DFT results

Within r²SCAN+U, Mn4Sr3BaO12 in P-6m2 is found to have a pressure coefficient of the band gap dE_g/dP of 20.0 meV/GPa, a theoretical change in band gap per unit volumetric strain of -2.72 eV, a theoretical slope of the minimum direct gap vs. ln(V/V_0) of -2.72 eV, a slope of ln(magnetic moment) vs. ln(volume) of 0.41 and a B of 136 GPa.

Within r²SCAN, WGaInO6 in P-31c is found to have a pressure coefficient of the band gap dE_g/dP of 15.2 meV/GPa, a theoretical change in band gap per unit volumetric strain of -2.69 eV, a theoretical slope of the minimum direct gap vs. ln(V/V_0) of -2.18 eV and a B of 177 GPa.

Within r²SCAN+U, Ta3CeO9 in C2/m is found to have a pressure coefficient of the band gap dE_g/dP of -28.5 meV/GPa, a theoretical change in band gap per unit volumetric strain of 5.71 eV, a theoretical slope of the minimum direct gap vs. ln(V/V_0) of 5.48 eV, a slope of ln(magnetic moment) vs. ln(volume) of 0.10 and a B of 201 GPa.

Within r²SCAN, Ca3P4 in Fdd2 is found to have a pressure coefficient of the band gap dE_g/dP of -38.3 meV/GPa, a theoretical change in band gap per unit volumetric strain of 2.04 eV, a theoretical slope of the minimum direct gap vs. ln(V/V_0) of 1.40 eV and a B of 53.4 GPa.

Within r²SCAN, MgZn3S4 in Pm is found to have a pressure coefficient of the band gap dE_g/dP of 60.6 meV/GPa, a theoretical change in band gap per unit volumetric strain of -4.40 eV, a theoretical slope of the minimum direct gap vs. ln(V/V_0) of -4.40 eV and a B of 72.7 GPa.

sodalite-type Li4Be3As3O12Cl was studied in r²SCAN, where its pressure coefficient of the band gap dE_g/dP equals 73.0 meV/GPa, its theoretical change in band gap per unit volumetric strain equals -4.84 eV, its theoretical slope of the minimum direct gap vs. ln(V/V_0) equals -4.84 eV and its B equals 66.3 GPa.

Within r²SCAN+rVV10, C9H18N4O6 in P1 is found to have a pressure coefficient of the band gap dE_g/dP of -20.4 meV/GPa, a theoretical change in band gap per unit volumetric strain of 0.36 eV, a theoretical slope of the minimum direct gap vs. ln(V/V_0) of -0.02 eV and a B of 17.8 GPa.

Within r²SCAN+rVV10, Au2BaSe2 in I41/amd is found to have a pressure coefficient of the band gap dE_g/dP of -64.7 meV/GPa, a theoretical change in band gap per unit volumetric strain of 2.24 eV, a theoretical slope of the minimum direct gap vs. ln(V/V_0) of 2.24 eV and a B of 34.6 GPa.

Ca2GeO4 in Pnma was studied in r²SCAN, where its pressure coefficient of the band gap dE_g/dP equals 37.5 meV/GPa, its theoretical change in band gap per unit volumetric strain equals -3.44 eV, its theoretical slope of the minimum direct gap vs. ln(V/V_0) equals -3.29 eV and its B equals 91.7 GPa.

Sn(SO4)2·2H2O in P21/c was studied in r²SCAN+rVV10, where its pressure coefficient of the band gap dE_g/dP equals 83.4 meV/GPa, its theoretical change in band gap per unit volumetric strain equals -2.57 eV, its theoretical slope of the minimum direct gap vs. ln(V/V_0) equals -2.71 eV and its B equals 30.8 GPa.

Within r²SCAN, Zn6Ba3Si4TeO20 in C2/m is found to have a pressure coefficient of the band gap dE_g/dP of 30.6 meV/GPa, a theoretical change in band gap per unit volumetric strain of -3.34 eV, a theoretical slope of the minimum direct gap vs. ln(V/V_0) of -3.39 eV and a B of 109 GPa.

Within r²SCAN+rVV10, C14H19NO5 in P1 is found to have a pressure coefficient of the band gap dE_g/dP of -30.8 meV/GPa, a theoretical change in band gap per unit volumetric strain of 0.35 eV, a theoretical slope of the minimum direct gap vs. ln(V/V_0) of 0.21 eV and a B of 11.3 GPa.

CuBO2 in I-42d was studied in r²SCAN, where its pressure coefficient of the band gap dE_g/dP equals 18.8 meV/GPa, its theoretical change in band gap per unit volumetric strain equals -4.25 eV, its theoretical slope of the minimum direct gap vs. ln(V/V_0) equals -4.61 eV and its B equals 226 GPa.

MnRb2Cl5 in I4mm was studied in r²SCAN+U+rVV10, where its pressure coefficient of the band gap dE_g/dP equals -28.6 meV/GPa, its theoretical change in band gap per unit volumetric strain equals 0.47 eV, its theoretical slope of the minimum direct gap vs. ln(V/V_0) equals -0.03 eV, its slope of ln(magnetic moment) vs. ln(volume) equals 0.07 and its B equals 16.5 GPa.

Sc6Ca2SrO12 in P-3 was studied in r²SCAN, where its pressure coefficient of the band gap dE_g/dP equals 34.3 meV/GPa, its theoretical change in band gap per unit volumetric strain equals -5.42 eV, its theoretical slope of the minimum direct gap vs. ln(V/V_0) equals -5.42 eV and its B equals 158 GPa.

CH2N6O2 in P-1 was studied in r²SCAN+rVV10, where its pressure coefficient of the band gap dE_g/dP equals -37.7 meV/GPa, its theoretical change in band gap per unit volumetric strain equals 0.56 eV, its theoretical slope of the minimum direct gap vs. ln(V/V_0) equals 0.38 eV and its B equals 14.9 GPa.